DFT-HSE06 run on Ag2LaAs2 (No. 164) finished: c33 = 105.1 GPa, c44 = 18.73 GPa, polycrystalline Poisson's ratio ν (Hill average) = 0.344, isotropic aggregate VP = 3.839 km/s, vt (polycrystal) = 1.872 km/s, Debye temperature from elastic constants = 219.0 K
DFT-PBEsol run on K2TaNbO6 (R3m) (remark: without LO-TO splitting) finished: highest-frequency Γ mode without LO–TO splitting = 901 cm^-1
DFT-r2SCAN run on HfRuRhAl (F-43m) (remark: without LO-TO splitting) finished: highest-frequency Γ mode without LO–TO splitting = 285 cm^-1
N12 run on CaYC4 (No. 65) (remark: without LO-TO splitting) finished: highest-frequency Γ mode without LO–TO splitting = 1829 cm^-1
DFT-r2SCAN run on Cd2PbS2Te (No. 119) (remark: without LO-TO splitting) finished: highest-frequency Γ mode without LO–TO splitting = 249 cm^-1
DFT-PBEsol run on Ga2SiS (No. 122) (remark: doubtful: two programs disagree under PBEsol) finished: average lattice thermal conductivity at 300 K = 17.21 W/m·K, κL perpendicular to c at 300 K = 17.72 W/m·K, lattice thermal conductivity in the c direction at 300 K = 16.17 W/m·K, average κL at 300 K (isotopically pure) = 17.54 W/m·K
PBEsol+DMFT run on Co3CuAl2 (No. 99) finished: largest long-lived d-shell local moment in the paramagnetic state = 0.644 μB, largest unscreened (instantaneous) d-shell local moment = 1.500 μB, mass enhancement m*/m = 2.014
WC run on Mg3Y3ZnSi2 (No. 189) finished: average DOS within approximately ±0.2 eV of the Fermi level = 0.511 states/eV per atom